{"formula": "Li2Ge(OH)6", "sg": "P-3", "case": "scheme: MBD-FI, parts: layers", "xc": "HSE06+MBD-FI (on r2SCAN+rVV10's structures)", "remark": "unreliable with an alkali metal", "exfoliation energy E_exf from HSE06 with the MBD-FI dispersion correction [meV/Å^2]": 62.1}
{"formula": "Cu2NS4", "sg": "P2/m, #10", "case": "scheme: MBD-FI, parts: layers", "xc": "HSE06+MBD-FI (on r2SCAN+rVV10's structures, with its gain from restacking)", "exfoliation energy E_exf from HSE06 with the MBD-FI dispersion correction [meV/Å^2]": 6.6}
{"formula": "AlTe3", "sg": "P-3m1", "case": "scheme: MBD-FI, parts: layers", "xc": "HSE06+MBD-FI (on r2SCAN+D4's structures)", "exfoliation energy E_exf from HSE06 with the MBD-FI dispersion correction [meV/Å^2]": 12.8}
{"formula": "V2O5", "sg": "C2/m", "case": "scheme: MBD-FI, parts: layers", "xc": "HSE06+MBD-FI (on r2SCAN+D4's structures)", "exfoliation energy E_exf from HSE06 with the MBD-FI dispersion correction [meV/Å^2]": 14.1}
{"formula": "SbAsSeS2", "sg": "P21/c, #14", "case": "scheme: MBD-FI, parts: layers", "xc": "HSE06+MBD-FI (on r2SCAN+D4's structures)", "exfoliation energy E_exf from HSE06 with the MBD-FI dispersion correction [meV/Å^2]": 14.9}
{"formula": "Mo2Re3O2N8H5", "sg": "Cm, #8", "case": "scheme: MBD-FI, parts: layers", "xc": "HSE06+MBD-FI (on r2SCAN+rVV10's structures)", "exfoliation energy E_exf from HSE06 with the MBD-FI dispersion correction [meV/Å^2]": 113.1}
{"formula": "TaHS2", "sg": "P-62c, #190", "case": "scheme: MBD-FI, parts: layers", "xc": "HSE06+MBD-FI (on r2SCAN+rVV10's structures)", "exfoliation energy E_exf from HSE06 with the MBD-FI dispersion correction [meV/Å^2]": 13.1}
{"formula": "NaSnP", "sg": "P63mc, #186", "case": "scheme: MBD-FI, parts: layers", "xc": "HSE06+MBD-FI (on r2SCAN+rVV10's structures)", "remark": "unreliable with an alkali metal", "exfoliation energy E_exf from HSE06 with the MBD-FI dispersion correction [meV/Å^2]": 77.7}
{"formula": "Na2Ge(OH)6 (sodium hexahydroxogermanate(IV))", "sg": "R-3, #148", "case": "scheme: MBD-FI, parts: layers", "xc": "HSE06+MBD-FI (on r2SCAN+rVV10's structures, with its gain from restacking)", "remark": "unreliable with an alkali metal", "exfoliation energy E_exf from HSE06 with the MBD-FI dispersion correction [meV/Å^2]": 28.5}
{"formula": "ScSbO3", "sg": "R-3", "case": "scheme: MBD-FI, parts: layers", "xc": "HSE06+MBD-FI (on r2SCAN+rVV10's structures)", "exfoliation energy E_exf from HSE06 with the MBD-FI dispersion correction [meV/Å^2]": 11.6}
{"formula": "TlO(OH)", "sg": "R3m, #160", "case": "scheme: MBD-FI, parts: layers", "xc": "HSE06+MBD-FI (on r2SCAN+rVV10's structures)", "exfoliation energy E_exf from HSE06 with the MBD-FI dispersion correction [meV/Å^2]": 56.5}
{"formula": "AlWO3(OH)3", "sg": "P63, #173", "case": "scheme: MBD-FI, parts: layers", "xc": "HSE06+MBD-FI (on r2SCAN+rVV10's structures)", "exfoliation energy E_exf from HSE06 with the MBD-FI dispersion correction [meV/Å^2]": 59.8}
{"formula": "MnH4P2O6", "sg": "C2/c, #15", "case": "scheme: MBD-FI, parts: layers", "xc": "HSE06+MBD-FI (on r2SCAN+U+rVV10's structures)", "exfoliation energy E_exf from HSE06 with the MBD-FI dispersion correction [meV/Å^2]": 9.9}
{"formula": "Si4B2O11", "sg": "C2/m, #12", "case": "scheme: MBD-FI, parts: layers", "xc": "HSE06+MBD-FI (on r2SCAN+rVV10's structures)", "exfoliation energy E_exf from HSE06 with the MBD-FI dispersion correction [meV/Å^2]": 5.0}
{"formula": "Al4Cr5Se12", "sg": "P2/m, #10", "case": "scheme: MBD-FI, parts: layers", "xc": "HSE06+MBD-FI (on r2SCAN+rVV10's structures)", "exfoliation energy E_exf from HSE06 with the MBD-FI dispersion correction [meV/Å^2]": 11.2}
{"formula": "Fe3Si4O10(OH)2", "sg": "P1, #1", "case": "scheme: MBD-FI, parts: layers", "xc": "HSE06+MBD-FI (on r2SCAN+U+rVV10's structures)", "exfoliation energy E_exf from HSE06 with the MBD-FI dispersion correction [meV/Å^2]": 10.2}